DFT results

Task: estimate the r²SCAN result for a random mixed crystal of Rh₀.₇₅Ir₀.₂₅Si (#62).
Answer: E_mix -6.2 meV/atom, Ω (regular solution model) -0.066 eV per shared site, crystallographic density D_x 9.25 g cm⁻³ and relative volume of mixing ΔV_mix/V_Vegard -0.1 %

Q: What does r2SCAN+rVV10 give for a random mixed crystal of Cd₀.₃₇₅Ge₀.₆₂₅Se (#62) (remark: The cell didn't keep the structure that is given, since its atoms moved up to 3.0 Å from their sites and it was strained by 4%, so its values are those of a distorted form)?
A: The E_mix is 64.5 meV/atom, the Ω (regular solution model) is 0.550 eV per shared site, the crystallographic density D_x is 5.50 g cm⁻³ and the relative volume of mixing ΔV_mix/V_Vegard is -1.8 %.

Q: What does r²SCAN give for a random mixed crystal of Zr₃.₇₅Mn₁.₂₅Si₃ (#193)?
A: The E_mix is 85.5 meV/atom, the Ω (regular solution model) is 0.730 eV per shared site, the net spin magnetic moment per atom is 0.53 μ_B/atom, the crystallographic density D_x is 5.66 g cm⁻³ and the relative volume of mixing ΔV_mix/V_Vegard is 4.0 %.

Q: What does r²SCAN give for a random alloy of BaY1.5La0.5PdO5 (P4/mbm)?
A: The E_mix is 9.6 meV/atom, the Ω (regular solution model) is 0.230 eV per shared site, the crystallographic density D_x is 6.78 g cm⁻³ and the relative volume of mixing ΔV_mix/V_Vegard is 0.2 %.

Q: What does r²SCAN give for a random mixed crystal of TiCu₀.₂₅Ni₀.₇₅Si (#62)?
A: The E_mix is 6.9 meV/atom, the Ω (regular solution model) is 0.111 eV per shared site, the crystallographic density D_x is 5.73 g cm⁻³ and the relative volume of mixing ΔV_mix/V_Vegard is 0.0 %.

Q: What does r2SCAN+rVV10 give for a random mixed crystal of Ru₀.₂₅V₁.₇₅O₅ (#59)?
A: The E_mix is 21.5 meV/atom, the Ω (regular solution model) is 0.688 eV per shared site, the net spin magnetic moment per atom is 0.00 μ_B/atom, the crystallographic density D_x is 3.74 g cm⁻³ and the relative volume of mixing ΔV_mix/V_Vegard is -0.3 %.

Task: estimate the r²SCAN result for a random mixed crystal of Cu₂Cd₀.₅Mn₀.₅SiSe₄ (#31).
Answer: E_mix 0.8 meV/atom, Ω (regular solution model) 0.027 eV per shared site, net spin magnetic moment per atom 0.00 μ_B/atom, crystallographic density D_x 5.22 g cm⁻³ and relative volume of mixing ΔV_mix/V_Vegard 0.0 %

Task: estimate the r²SCAN result for a random mixed crystal of TiIr₀.₅Cu₀.₅Si (#62).
Answer: E_mix -2.2 meV/atom, Ω (regular solution model) -0.027 eV per shared site, crystallographic density D_x 8.03 g cm⁻³ and relative volume of mixing ΔV_mix/V_Vegard 0.2 %

Task: estimate the r2SCAN+rVV10 result for a random alloy of Mo0.95Ru0.05S2 (R3m).
Answer: E_mix 11.1 meV/atom, Ω (regular solution model) 0.704 eV per shared site, crystallographic density D_x 4.92 g cm⁻³ and relative volume of mixing ΔV_mix/V_Vegard 0.3 %

Task: estimate the r²SCAN result for a random alloy of Ag2.25Cu0.75PS4 (Pmn21).
Answer: E_mix 11.8 meV/atom, Ω (regular solution model) 0.167 eV per shared site, crystallographic density D_x 4.60 g cm⁻³ and relative volume of mixing ΔV_mix/V_Vegard -0.3 %

Q: What does r²SCAN give for a random mixed crystal of Al₀.₂₀₈In₁.₇₉₂O₃ (#167)?
A: The E_mix is 33.6 meV/atom, the Ω (regular solution model) is 0.899 eV per shared site, the crystallographic density D_x is 7.01 g cm⁻³ and the relative volume of mixing ΔV_mix/V_Vegard is 0.3 %.

Task: estimate the r2SCAN+rVV10 result for a random mixed crystal of ZrO₀.₀₆₁Se₁.₉₃₉ (#164) (remark: The cell didn't keep the structure that is given, since its atoms moved up to 0.9 Å from their sites, so its values are those of a distorted form).
Answer: E_mix 6.3 meV/atom, Ω (regular solution model) 0.320 eV per shared site, crystallographic density D_x 5.34 g cm⁻³ and relative volume of mixing ΔV_mix/V_Vegard 1.0 %